DFT results

Formula, Space group, Case, Theory, Remark, Result
trigonal WTaSe3Te, "P3m1, No. 156", -2.4% uniaxial strain along [11-20], PBE+D3(BJ), -, average strain perpendicular to the loading direction 0.623 %
monoclinic Ag2SbPS4, "C2/m, No. 12", -, DFT (PBEsol), -, ΔE_f -0.1 eV per atom
WSSe, -, "sheet, -2% biaxial strain in its plane", Stillinger-Weber (force field), -, lowest zone-centre optic mode frequency (negative when imaginary) 202.1 cm⁻¹
tetragonal FeZnTe2, "P-4m2, No. 115", +3.6% uniaxial strain along [110], r2SCAN+rVV10, -, net magnetization 0.0 μB per atom
cubic W3GaN, "Pm-3m, No. 221", -3.6% uniaxial strain along [001], r2SCAN+rVV10, -, density of electronic states g(E) within roughly 0.2 eV on either side of the Fermi level 0.434 states/eV per atom
triclinic CsSb2Se4, "P-1, No. 2", -, DFT (r2SCAN), -, effective mass of electrons 0.54 mₑ
orthorhombic GaAl2P3, "Cmc21, No. 36", Cmc21 order with 33% unlike pairs, PBE+D3, doubtful: it includes the strain energy of another functional's geometry, ΔE relative to the Cm configuration -0.401 meV atom⁻¹
GeSe, -, free-standing 2D crystal, DFT (LDA), -, reciprocal of the direction-averaged inverse hole effective mass 0.123 mₑ